DFT results

1. cubic cadmium indium sulfide: LDA hole effective mass (harmonic mean over directions) 0.899 m_e [lab value: hole mass 0.3 m_e]
2. Ta2Nb2AsBi3 (space group C2), -2% biaxial strain in the (001) plane: LDA (remark: doubtful) energy difference ΔE with respect to the unstrained lattice 18.36 meV atom⁻¹
3. PdNi3GeSi3 (space group Pm): PET-OMat-S (machine-learned potential) volume per atom 13.3 Å^3/atom
4. Ge2MgN4Sn (space group Cm, no. 8): PBE (remark: doubtful: the k-points may have missed a band edge, or a crossing of bands) effective mass of electrons 0.56 m_e
5. S2Se6VW3 (space group Pm, no. 6): GFN1-xTB (tight binding) near-Fermi-level density of states (DOS, window half-width ≈ 0.4 eV) 0.388 states/eV per atom
6. purple plague (AuAl2) (space group Fm-3m, no. 225), uniaxially strained by +0.75% along [001]: PBEsol+SOC near-Fermi-level density of states (DOS, window half-width ≈ 0.2 eV) 0.295 states/eV per atom, mean Fermi speed 10.32 10⁵ m/s
7. Cu2InS4Sc (space group I-4, no. 82), +1.5% isotropic strain within the (100) plane: MACE-MPA-0 (machine-learned potential) energy difference ΔE with respect to the unstrained lattice 1.293 meV atom⁻¹, average in-plane normal stress (+ tensile, − compressive) 0.636 GPa
8. MoSe3TeV (space group P3m1, no. 156), in the WMoSe3Te lattice: rev-vdW-DF2 mean distance to the closest neighbouring atom 2.552 Å, V-site bond length averaged over the 6 nearest neighbours 2.506 Å
9. RuCo5 (space group Amm2): SevenNet-l3i5 (machine-learned potential) volume per atom 11.5 Å^3/atom
10. Ge3Ni4Si (space group Pm, no. 6): r²SCAN near-Fermi-level density of states (DOS, window half-width ≈ 0.2 eV) 0.270 states/eV per atom
11. magnesium metatitanate (space group R3m, no. 160): r²SCAN (remark: doubtful: the cell is unstable against strain in DFT) C11 208.7 GPa, C12 136.8 GPa, C13 53.90 GPa, C33 206.3 GPa, C44 -371.1 GPa
12. CoTi (space group Pm-3m, no. 221), -0.75% isotropic strain within the (001) plane: r²SCAN (remark: without LO-TO splitting) maximum zone-center phonon frequency (no LO-TO splitting) 248 cm-1
13. AlGa3N4 (space group Cm, no. 8): GFN1-xTB (tight binding) volume per atom 12.8 Å^3/atom
14. ZrSeTe, sheet: PBEsol workfunction 4.94 eV
15. As4B3In (space group R3m, no. 160), at a pressure of 3 GPa: PBE cell length a 3.315 Å, length of lattice vector c 41.97 Å, density 5.576 g/cm^3, mean distance to the closest neighbouring atom 2.142 Å, mean first-shell distance ⟨R⟩ for the As site 2.050 Å
16. GaO7ScSi2 (space group C2, no. 5): PBE Debye temperature from elastic wave velocities 631.7 K